Computed values

| Compound | Space group | Theory | Energy difference ΔE = E(AFM) − E(FM) with both states in the same structure [meV per magnetic atom] | Δ(E<sub>AFM</sub> − E<sub>FM</sub>) per +1% volumetric strain [meV per magnetic atom] | Moment magnitude with parallel spin alignment relative to that with antiparallel alignment | (V_↑↑ − V_↑↓)/V_↑↓ [%] | Absolute value of the change in E(↑↓) − E(↑↑) for a volume expansion of 1% [meV per magnetic atom] | Magnitude of ΔV/V needed to equalise the energies of the two magnetic phases [%] |
|---|---|---|---|---|---|---|---|---|
| InVCl2F2 | P4/mmm | r2SCAN+U | -21.1 | 0.73 | 1.01 | 0.19 | 0.73 | 28.0 |